First-principles data

PBEsol gives MnSe (manganese selenide) (#194) (under uniaxial strain of -0.5% in the [0001] direction) a lowest optical phonon frequency at Γ (imaginary shown as negative) of 95.91 cm⁻¹.

PBEsol predicts that Si$_{3}$As$_{4}$ (#159) (under biaxial strain of -1.2% in the (0001) plane) has a cell length a of 9.920 Å, a cell length c of 7.329 Å, a crystal density of 4.083 g/cc, an average nearest-neighbor distance of 2.364 Å, a shortest As–X distance (X in the first shell) of 2.352 Å and a maximum first-shell bond length around arsenic of 2.427 Å.

LDA predicts that TiGe (P63/mmc) (remark: doubtful) has a Fermi-surface average of v$_{F}$ of 3.243 10⁵ m/s.

LDA gives ZnCdHg$_{2}$S$_{2}$Te$_{2}$ (#156) (under biaxial strain of +2% in the (0001) plane) a cell length a of 4.334 Å, a cell length c of 27.50 Å, a crystal density of 6.669 g/cc, an average nearest-neighbor distance of 2.521 Å, a shortest S–X distance (X in the first shell) of 2.302 Å and a maximum first-shell bond length around sulfur of 2.610 Å.